Q: What does LAK on r²SCAN geometries give for an O atom (bonded to 2 In, 1 Ga and 1 Zn; 2.85 Å from the defect) at interstitial H (charge -1; as H on metal; nearest metals Zn at 1.6 Å, In at 2.2 Å, Ga at 2.2 Å, Ga at 3.3 Å and Zn at 3.6 Å) in amorphous indium gallium zinc oxide with an atomic ratio of In:Ga:Zn = 1:2:1 (remark: such values missed their lab check; a learned potential made the glass; usually not the lowest form at this charge; includes a lasting rearrangement of the glass; the sign means little, as η is near 1)?
A: The quadrupole coupling C_Q of ¹⁷O is 2.42 MHz.